Simulation summary

the reaction Ru(dmbd)(CO)3* → Ru(CO)3* + dmbd* on Ru(10-15) precovered with 1.2 dmbd per nm², 1.69 nm² cell, dmbd: 2,3-dimethylbutadiene
functional: harmonic transition-state theory on rev-vdW-DF2
remark: this method missed its lab check on clean surfaces' barriers; an adsorbed state may be short-lived; may be too fast, as any rise to the separated fragments isn't counted
log10 of the forward rate coefficient in s⁻¹ at 200 °C: 8.9
log10 of the forward rate coefficient in s⁻¹ at 300 °C: 9.5
log10 of the forward rate coefficient in s⁻¹ at 400 °C: 9.9

reaction MoHCp(CO)3* → MoHCp(CO)2* + CO* on Mo(110) precovered with 1.7 (Cp) per nm², slab area 1.75 × 10⁻¹⁴ cm² per cell
functional: harmonic transition-state theory on rev-vdW-DF2
remark: this method missed its lab check on clean surfaces' barriers; an adsorbed state may be short-lived; it may split as it lands; an earlier saddle may be higher; may be too fast, as any rise to the separated fragments isn't counted
log10 of the forward rate coefficient in s⁻¹ at 200 °C: 11.8
log10 of the forward rate coefficient in s⁻¹ at 300 °C: 12.1
log10 of the forward rate coefficient in s⁻¹ at 400 °C: 12.2

reaction Ir(C2H4)2(acac)* → Ir(CH3C(O)CC(CH3)O)(C2H4)2* + H* on Ir(111) precovered with 6.2 CH3 per nm², 1.61 nm² cell, acac: acetylacetonate
functional: harmonic transition-state theory on RPBE//rev-vdW-DF2
remark: may be too fast, as any rise to the separated fragments isn't counted; the reactant is unbound in this method, so this means little
log10 of the forward rate coefficient in s⁻¹ at 200 °C: -29.3
log10 of the forward rate coefficient in s⁻¹ at 300 °C: -22.4
log10 of the forward rate coefficient in s⁻¹ at 400 °C: -17.5

reaction Rh(EtCp)(cod)* → Rh(EtCp)* + cod* on Rh(111) precovered with 5.7 CO per nm², 1.57 nm² cell, cod: 1,5-cyclooctadiene
functional: harmonic transition-state theory on rev-vdW-DF2
remark: this method missed its lab check on clean surfaces' barriers; the barrier may be too high, as the path starts above the reactants' lowest state; DFT didn't follow the whole path; may be too fast, as any rise to the separated fragments isn't counted
log10 of the forward rate coefficient in s⁻¹ at 200 °C: -7.9
log10 of the forward rate coefficient in s⁻¹ at 300 °C: -4.2
log10 of the forward rate coefficient in s⁻¹ at 400 °C: -1.6

Al(CH₃)ClI* → Al(CH₃)Cl* + I* on θ-CuAl₂(101) (Al/Cu-terminated)
functional: harmonic transition-state theory on rev-vdW-DF2
remark: this method missed its lab check on barriers
log10 of the forward rate coefficient in s⁻¹ at 200 °C: 11.2
log10 of the forward rate coefficient in s⁻¹ at 300 °C: 11.4
log10 of the forward rate coefficient in s⁻¹ at 400 °C: 11.6
log10(k_rev/s⁻¹) at 300 °C, per site at unit coverages: 10.2
log10 of the reactive uptake coefficient per gas-surface collision at T = 300 °C: 0.0

the reaction AlH(CH3)2Cl* → Al(CH3)2Cl* + H* on Al-terminated NiAl(100)
functional: harmonic transition-state theory on optB88-vdW//rev-vdW-DF2
remark: the same calculation in rev-vdW-DF2 missed its lab check on barriers; a bond is so stretched that an adsorbate may be little more than its pieces
log10 of the forward rate coefficient in s⁻¹ at 200 °C: 5.7
log10 of the forward rate coefficient in s⁻¹ at 300 °C: 7.0
log10 of the forward rate coefficient in s⁻¹ at 400 °C: 7.9

reaction Mo((CH3)3CN)2(N(CH3)2)2* → Mo((CH3)3CN)(N(CH3)2)2* + (CH3)3CN* on Si-terminated tetragonal MoSi2(112) precovered with 3.6 I per nm², slab area 1.65 × 10⁻¹⁴ cm² per cell
functional: harmonic transition-state theory on r²SCAN+rVV10//rev-vdW-DF2
remark: the same calculation in rev-vdW-DF2 missed its lab check on clean surfaces' barriers; the surface itself rearranges; may be too fast, as any rise to the separated fragments isn't counted
log10 of the forward rate coefficient in s⁻¹ at 200 °C: -13.4
log10 of the forward rate coefficient in s⁻¹ at 300 °C: -8.9
log10 of the forward rate coefficient in s⁻¹ at 400 °C: -5.6
log₁₀ of the reaction probability per gas-surface collision at 300 °C, without blocking by the layer: -7.2

the reaction HfNF* + H* → HfN* + HF* on Hf/N-terminated HfN(100)
functional: harmonic transition-state theory on rev-vdW-DF2
remark: this method missed its lab check on barriers; freeing the products takes more than this barrier; a lower minimum lies just before the saddle; only an estimate, as no saddle converged; a reactant or product has no intact minimum
lg(kf/s⁻¹) at 200 °C, site-normalised, unit coverages: -15.1
lg(kf/s⁻¹) at 300 °C, site-normalised, unit coverages: -10.1
lg(kf/s⁻¹) at 400 °C, site-normalised, unit coverages: -6.6